DFT results

* orthorhombic Ga2 Li6 Zn1 (space group No. 63): DFT (r2SCAN) average volume per atom 15.3 A^3/atom
* tetragonal N2 Sc1 Ta1 (space group No. 123): DFT (r2SCAN) average volume per atom 10.8 A^3/atom